DFT results

We ran Boltzmann equation in r²SCAN+rVV10 on Al2 Bi1 P1 (space group I-42d, No. 122) and found that its wave-like tunneling fraction of the lattice thermal conductivity at room temperature from the Boltzmann transport equation with r2SCAN is 0.43 %, its lattice thermal conductivity anisotropy ratio κ_max/κ_min at room temperature (BTE, r2SCAN) is 1.18, its lattice contribution to the thermal conductivity along the least conducting axis at room temperature, calculated by solving the BTE with the r²SCAN functional is 20.39 W/(m·K), its r2SCAN Boltzmann-equation mean phonon linewidth relative to frequency at room temperature is 0.55 % and its average lattice thermal conductivity at room temperature (r2SCAN+rVV10) is 22.9 W/(m·K). We ran Boltzmann equation in r²SCAN on Li1 O5 Si1 Ta1 (space group P21/c, No. 14) and found that its wave-like tunneling fraction of the lattice thermal conductivity at room temperature from the Boltzmann transport equation with r2SCAN is 7.87 %, its lattice thermal conductivity anisotropy ratio κ_max/κ_min at room temperature (BTE, r2SCAN) is 2.08, its lattice thermal conductivity along the least conductive direction at room temperature (r2SCAN) is 4.61 W/(m·K), its r2SCAN Boltzmann-equation mean phonon linewidth relative to frequency at room temperature is 2.81 % and its isotropic average of the lattice thermal conductivity tensor at room temperature (Boltzmann transport, r2SCAN meta-GGA) is 7.51 W/(m·K). We ran Boltzmann equation in r²SCAN+rVV10 on Cd1 In4 Sb4 Se1 (space group R3m, No. 160) and found that its wave-like tunneling fraction of the lattice thermal conductivity at room temperature from the Boltzmann transport equation with r2SCAN is 2.00 % and its r2SCAN Boltzmann-equation mean phonon linewidth relative to frequency at room temperature is 1.70 %. We ran Boltzmann equation in r²SCAN+rVV10 on half-Heusler TiPtGe and found that its wave-like tunneling fraction of the lattice thermal conductivity at room temperature from the Boltzmann transport equation with r2SCAN is 0.85 %, its lattice thermal conductivity anisotropy ratio κ_max/κ_min at room temperature (BTE, r2SCAN) is 1.00, its lattice contribution to the thermal conductivity along the least conducting axis at room temperature, calculated by solving the BTE with the r²SCAN functional is 28.88 W/(m·K), its mode-averaged phonon linewidth normalized by frequency at room temperature in r2SCAN with van der Waals corrections is 0.4 % and its average lattice thermal conductivity at room temperature (r2SCAN+rVV10) is 28.88 W/(m·K). When Lu2 Mo1 O6 (space group C2/c, No. 15) is calculated with Boltzmann equation in r²SCAN, the wave-like tunneling fraction of the lattice thermal conductivity at room temperature from the Boltzmann transport equation with r2SCAN is 21.45 %, the lattice thermal conductivity anisotropy ratio κ_max/κ_min at room temperature (BTE, r2SCAN) is 1.44, the lattice contribution to the thermal conductivity along the least conducting axis at room temperature, calculated by solving the BTE with the r²SCAN functional is 2.21 W/(m·K), the r2SCAN Boltzmann-equation mean phonon linewidth relative to frequency at room temperature is 2.58 % and the isotropic average of the lattice thermal conductivity tensor at room temperature (Boltzmann transport, r2SCAN meta-GGA) is 2.60 W/(m·K).